First-principles data

With r²SCAN+rVV10, we obtain for rhombohedral SrSiF$_6$ (strontium hexafluorosilicate) [R-3m] a cell volume per atom of 11 Å^3/atom.

With DD-RSH-CAM with spin-orbit coupling, we obtain for CaGeSe2 [Pm] a calculated band-gap energy of 1.1 eV.

Calculations on orthorhombic Ag$_2$ZnGaF$_7$ [Imma] with r2SCAN yield a density of 5.55 g/cc, an E$_{hull}$ (compound itself excluded from the hull) of 3 meV atom⁻¹ and a cohesive energy of 3.66 eV atom⁻¹.

Calculations on NiCuSb2 [Pmma] with r2SCAN yield a rigidity modulus of 41 GPa and an E of 108 GPa.

With r2SCAN, we obtain for monoclinic Fe$_2$Zn$_5$ (31-1) [C2/m] (remark: on (31−1), next to Fe and Zn) an E$_{FS}$(CH$_4$ dissociation, adjacent fragments, r²SCAN) of 0.64 eV.

Calculations on triclinic Sr$_4$Sn$_{11}$NbO$_{16}$ [P1] with r2SCAN yield a density of 5.67 g/cc and a cohesive energy of 4.79 eV atom⁻¹.

With r2SCAN, we obtain for tetragonal Ti$_4$TaAl$_3$ (321) [I4/mcm] an E$_{vac}$ − E$_F$ of 4.1 eV.

Calculations on ScVO3 [Ibca] with r²SCAN+U yield a cell volume per atom of 11 Å^3/atom.